DFT results

| formula | space group | theory | enthalpy of mixing ΔH_mix from the Cmcm end members WB and TaB [meV atom⁻¹] |
|---|---|---|---|
| WTaB2 | Pm | MACE-MPA-0 (machine-learned potential) | -26.98 |